r2SCAN+rVV10 run on clean (0001) surface of ruthenium, reaction HexSH → C6H13S* + H* (by C-H scission; HexSH = hexanethiol), slab cell with a surface area of 1.01 nm² finished: q_Bader of the reacting Ru atom at the transition state = 0.06 e, q_Bader of the reacting C atom at the transition state = -0.22 e, q_Bader of the reacting H atom at the transition state = 0.00 e